With rev-vdW-DF2, we obtain for Cu(hfac)(vtms) adsorbed on Al/Cu-terminated η2-CuAl(001) (axes b < c < a) (hfac: hexafluoroacetylacetonate, vtms: vinyltrimethylsilane, SiC5H12) a length of the longest C-Si bond within the adsorbed species of 1.91 Å, a Cu–O bond length in the adsorbate of 2.14 Å, a length of the longest O-C bond within the adsorbed species of 1.41 Å and a length of the longest C-F bond within the adsorbed species of 1.37 Å.